Simulation summary

[WC] SrCa4Mg [P4/mmm, #123]: elastic constant C33 = 23.32 GPa, elastic constant C44 = 15.21 GPa, Poisson's ratio (Hill average) = 0.361, longitudinal speed of sound in a polycrystal = 3.959 km/s, transverse speed of sound in a polycrystal = 1.845 km/s, elastic Debye temperature = 184.8 K
[MACE-MPA-0 (machine-learned potential)] In4GaSb4As [I-4m2]: energy of formation = -0.14 eV/atom
[DFT (LDA)] C10H14O4Pt [P-1], at 6 GPa: mean electron mass = 1.78 m_e
[PET-MAD-S 1.6 (machine-learned potential)] Ba2SrAl2As4 [C2/m, #12]: volume = 28.5 Å³/atom
[DFT-HSE06] Sc2AlGaN4 [Pm, #6]: computed smallest direct gap = 3.835 eV
[DFT-HSE06] 8H-ZnS, started as P63mc: energy of formation = -0.94 eV/atom; vs lab value: ZnS (sphalerite, F-43m): formation enthalpy -206 kJ/mol (298 K)
[DFT-r2SCAN] Lu2TeS [P63/mmc]: volume = 22.9 Å³/atom
[DFT-PBEsol] Cr2Mn3Al [P4/mmm, #123], +1.5% biaxial strain in the (100) plane, other dimensions held: density of states within about 0.2 eV of the Fermi level = 0.718 states/eV per atom, energy relative to the unstrained cell = 8.539 meV/atom, mean in-plane stress, positive in tension = 8.235 GPa